First-principles data

With r²SCAN, we obtain for an ultrathin sheet of GeI₂ an electron affinity of 3.69 eV.
Calculations on an ultrathin sheet of As₄P₃Br₃ (+2.4% uniaxial strain along the shortest lattice vector) with revTPSS (remark: doubtful) yield an electron affinity of 4.67 eV.
With HSE06@PBE, we obtain for an ultrathin sheet of GeAsSe (-1% in-plane uniaxial strain perpendicular to the shortest lattice vector) an electron affinity of 3.61 eV.
With LDA, we obtain for an ultrathin sheet of Si₂AsP (in-plane strain: +4%, biaxial) (remark: doubtful) an electron affinity of 4.50 eV.
With PBEsol, we obtain for an ultrathin sheet of BiSbSe₃ an electron affinity of 4.85 eV.
With PBEsol, we obtain for an ultrathin sheet of InS (in-plane strain: +1.5%, biaxial) an electron affinity of 4.65 eV.
Calculations on a sheet of Ge4NH4Cl with PBEsol (remark: doubtful) yield an electron affinity of 3.29 eV.
Calculations on an ultrathin sheet of ZrSnS₂Se₂ (in-plane strain: +0.5%, biaxial) with r²SCAN yield an electron affinity of 6.20 eV.
With PW91, we obtain for an ultrathin sheet of WMoTe₄ (in-plane strain: +4%, biaxial) an electron affinity of 4.65 eV.
With HSE06@PBE, we obtain for an ultrathin sheet of Bi₂SeTe₂ (+1% in-plane uniaxial strain perpendicular to the shortest lattice vector) (remark: doubtful) an electron affinity of 4.77 eV.
Calculations on an ultrathin sheet of ZrPtSe₂Te₂ (in-plane strain: +3%, biaxial) with PBEsol (remark: doubtful) yield an electron affinity of 4.57 eV.
With PBE+D3(BJ), we obtain for an ultrathin sheet of SnO an electron affinity of 2.38 eV.
Calculations on a sheet of Bi2SeS2 with HSE06 yield an electron affinity of 3.67 eV.
With r²SCAN, we obtain for a sheet of HfSnS4 an electron affinity of 6.29 eV.
With WC, we obtain for an ultrathin sheet of Bi₃AsSe₃Te₃ an electron affinity of 4.85 eV.
With PBEsol, we obtain for a sheet of InGaSSe (+1.5% biaxial strain in its plane) an electron affinity of 4.65 eV.
With PBEsol, we obtain for a sheet of W3MoSe8 an electron affinity of 3.61 eV.
Calculations on an ultrathin sheet of SnSb₂Te₄ (in-plane strain: +3%, biaxial) with r²SCAN yield an electron affinity of 4.65 eV.
Calculations on a sheet of PbI2 with r²SCAN yield an electron affinity of 3.77 eV.
Calculations on a sheet of CdZnCl4 (+3.6% biaxial strain in its plane) with PBE yield an electron affinity of 4.20 eV.
With PBEsol, we obtain for a sheet of WMoS4 (-0.75% uniaxial strain in its plane, at right angles to a shortest lattice vector) an electron affinity of 3.97 eV.
With PBE, we obtain for an ultrathin sheet of CdHgBr₄ an electron affinity of 4.91 eV.
With PBE, we obtain for a sheet of Sn3PbO4 (-1.6% uniaxial strain in its plane, at right angles to a shortest lattice vector) (remark: doubtful) an electron affinity of 2.64 eV.
Calculations on an ultrathin sheet of WSSe (in-plane strain: +1.6%, biaxial) with HSE06@PBE (remark: doubtful) yield an electron affinity of 3.31 eV.
Calculations on an ultrathin sheet of Cu₂WS₂Se₂ (in-plane strain: +1.6%, biaxial) with PW91 (remark: doubtful) yield an electron affinity of 4.11 eV.
With LDA, we obtain for an ultrathin sheet of MgPb₂O₃ (lattice parameters set to MgSn₂O₃ values) an electron affinity of 2.38 eV.
With rev-vdW-DF2, we obtain for an ultrathin sheet of GeSe an electron affinity of 3.54 eV.
With LDA, we obtain for an ultrathin sheet of ZrSSe an electron affinity of 5.45 eV.
Calculations on a sheet of P with HSEsol yield an electron affinity of 3.96 eV.
With r²SCAN, we obtain for an ultrathin sheet of ZrBr₂ (lattice parameters set to ZrI₂ values) an electron affinity of 4.05 eV.
With rSCAN, we obtain for an ultrathin sheet of PtS₂ (in-plane strain: +4.8%, biaxial) an electron affinity of 4.98 eV.
With PBE, we obtain for a sheet of BiSbTe3 (+3% biaxial strain in its plane) an electron affinity of 4.85 eV.